Computed values

According to DD-PBE0 on HSE06 geometries, a substitutional Ag impurity at the Hf site (Ag(Hf)) in baddeleyite-type HfO₂ (charge 0, spin 1/2, about C1 symmetry, nucleus: O with 1 Ag at 1.97 Å and 2 Hf at 2.09 to 2.12 Å, 2.76 Å from the atom with the most spin) has an isotropic ¹⁷O HFCC of -6.45 MHz, a ¹⁷O anisotropic hfi parameter (A∥ − a)/2 of -3.97 MHz, a ¹⁷O C_Q of -7.07 MHz and a N↑ − N↓ in the atom's Voronoi cell of 0.021 electrons. At the hybrid DFT (HSE06) level, Ni on Zr's site in monoclinic ZrO2 in P21/c (charge +2, spin 1, about C1 symmetry, nucleus: O with 1 Ni at 2.00 Å and 3 Zr at 2.19 to 2.66 Å, 2.93 Å from the atom with the most spin) (remark: a lower, rearranged state exists) shows an isotropic ¹⁷O HFCC of -7.29 MHz, a ¹⁷O anisotropic hfi parameter (A∥ − a)/2 of -6.10 MHz, a ¹⁷O C_Q of -5.58 MHz, an asymmetry parameter η of 0.41, a N↑ − N↓ in the atom's Voronoi cell of 0.083 electrons and a PAW-sphere s spin population of the atom of 0.002 electrons. According to PBEsol on HSE06 geometries, the Ga–Hf complex (Ga(Al)–Hf(Al)) in theta-Al₂O₃ (charge 0, spin 1/2, on the Al site with 4 O at a mean 1.77 Å and the Al site with 6 O at a mean 1.93 Å, about C1 symmetry, nucleus: O with 2 Al at 1.77 to 1.83 Å and 1 Hf at 2.03 Å, 2.03 Å from the atom with the most spin) (remark: this charge is never the stable one) has an isotropic ¹⁷O HFCC of -27.6 MHz, a ¹⁷O anisotropic hfi parameter (A∥ − a)/2 of -6.36 MHz, a ¹⁷O C_Q of -1.44 MHz and a N↑ − N↓ in the atom's Voronoi cell of 0.063 electrons.